Calculated properties

An O atom (bonded to 1 In and 2 Ga at 1.81 to 2.06 Å) in amorphous InGaZnO4 (defect-free, quenched sample 4) was studied in r²SCAN with semicore states (remark: such values missed their lab check; a learned potential made the glass), where its quadrupole coupling C_Q of ¹⁷O equals 5.24 MHz.